Simulation summary

compound; symmetry; system; functional; surface energy [J/m2]
indium telluride (In2Te); Cmcm, No. 63; (010) facet, Te termination above In; r2SCAN+rVV10; 0.48